Q: What does DFT (r2SCAN) give for In₅PAs₃Sb [R3m, No. 160] (remark: without LO-TO splitting)?
A: The top optical phonon is 307 cm⁻¹.